Computed values

rhombohedral CdHgSSe (space group R3m), under 1 GPa by DFT (PBE) (remark: without LO-TO splitting) => ω_max(Γ) 240 cm-1